With DFT-HSE06, we obtain for MgHg3S4 [R3m] (+0.8% biaxial strain in the (0001) plane) a volume of 25 Å³/atom.